N occupying the oxygen site in underdense a-InGaZnO4 (ρ = 5.24 g cm⁻³), O site, d(O–Ga) = 1.81, 1.85 Å and d(O–Zn) = 2.01 Å in the pristine structure, EF = E_CBM, chemical potentials from ½N2 and ½O2 / r²SCAN (remark: a learned potential made the glass; not checked against measurements, and a related check on crystals missed; one site in one model; may include the glass's own relaxation; includes a lasting rearrangement of the glass) / formation energy (charge -1): 4.21 eV
SiCl(CH3)2/Ru(0001) / optB88-vdW//rev-vdW-DF2 (remark: the same calculation in rev-vdW-DF2 missed its lab check) / formation energy (against CH4(g), SiH4(g), HCl(g) and H2(g)): -2.11 eV